Simulation summary

crystal; system; functional; remark; highest filled level relative to the polar Pca21 phase's (aligned at the anions) [eV]; lowest empty level relative to the polar Pca21 phase's (aligned at the anions) [eV]
tetragonal (P42/nmc) Hf0.75Zr0.25O2 with Al on 6.25% of the cation sites and compensating vacancies on 1.56% of the O sites; stress-free, one quasi-random Hf23Zr7Al2O63 cell; HSE06 on r2SCAN+rVV10 geometries; "not checked against measurements; the tetragonal cell is distorted, and is tetragonal only on average"; -0.04; 0.50
monoclinic (P21/c) HfO2 where Sc occupies 3.12% of the cation sites and H occupies 1.56% of the anion sites; zero stress, one Hf31ScO63H special quasirandom structure (SQS); HSE06 on r2SCAN+rVV10 geometries; not checked against measurements; 0.01; -0.22
monoclinic (P21/c) ZrO2 with Si on 3.12% of the cation sites and Sn on 3.12% of the cation sites; stress-free, one quasi-random Zr30SiSnO64 cell; HSE06 on r2SCAN+rVV10 geometries; not checked against measurements; 0.06; -0.16
Gd-substituted m-phase Hf0.75Zr0.25O2 (P21/c) with a Gd cation fraction of 12.5% and a compensating O-vacancy fraction of 3.12%; zero stress, one Hf21Zr7Gd4O62 special quasirandom structure (SQS); HSE06 on r2SCAN+rVV10 geometries; "not checked against measurements; 4f levels left out"; -0.02; -0.21
Ag:HfO2 in the antipolar Pbca phase, 6.25 cation% Ag, with compensating V_O on 4.69% of O sites; zero stress, one Hf30Ag2O61 special quasirandom structure (SQS); HSE06 on r2SCAN+rVV10 geometries; not checked against measurements; -0.12; -0.04
antipolar orthorhombic (Pbca) ZrO2 with Pr on 12.5% of the cation sites and compensating vacancies on 3.12% of the O sites; stress-free, one quasi-random Zr28Pr4O62 cell; HSE06 on r2SCAN+rVV10 geometries; "not checked against measurements; the polar phase is strongly distorted; 4f levels left out"; -0.06; -0.06
Y-doped monoclinic HfO2 (P21/c) with 12.5% of the cation sites substituted, charge-compensating vacancies on 3.12% of the O sites and the dopants clustered on neighbouring sites; variable-cell relaxation to zero stress, Hf28Y4O62 supercell; HSE06 on r2SCAN+rVV10 geometries; not checked against measurements; -0.01; -0.34